1. Ga3InBAs5 [No. 160]: PBEsol cell volume per atom 21.9 A^3/atom
2. Mo4TaNi [No. 65]: PBEsol cell volume per atom 15.0 A^3/atom